Within r2SCAN meta-GGA, Mn on Ga's site at the Ga core of the 30° Shockley partial in GaAs in F-43m (Burgers vector 1/6⟨112⟩, line along ⟨110⟩, glide plane (111), core structure: glide set, with its core atoms paired along the line, one defect per 16.0 Å of line) (remark: not checked against measurements; includes the potential of a charged line, which depends on the cell) is found to have a transition level above the bulk valence band (+1/-1, at the core) of 0.42 eV. Within r2SCAN meta-GGA, 30° Shockley partial dislocation with an Cr interstitial in Si in Fd3̄m (Burgers vector 1/6⟨112⟩, line along ⟨110⟩, glide plane (111), core structure: glide set, with its core atoms paired along the line, one defect per 15.4 Å of line) (remark: not checked against measurements) is found to have a transition level above the bulk valence band (+1/0, in the bulk) of 0.71 eV.